Simulation summary

Within hybrid DFT (HSE06), ordered In₀.₅Al₁.₅O₃ (Pnma) is found to have an average volume per atom of 10 A^3/atom.
Within r²SCAN+rVV10, Na₁₉Sm₁₃Bi₈O₄₀ (P1) is found to have a formation energy per atom of -2.4 eV per atom.
Within DFT (r2SCAN), YSc(BO₃)₂ (R3̄) is found to have an average volume per atom of 11 A^3/atom.
Ba₉B₆₀O₂₀ (P2₁) was studied in DFT (r2SCAN), where its elastic shear modulus equals 133 GPa and its elastic modulus equals 309 GPa.